DFT results

Compound; Symmetry; System; Theory; Calculated energy gap [eV]
ScInN₂; Pmmn, no. 59; 6 GPa; DD-RSH-CAM; 3.05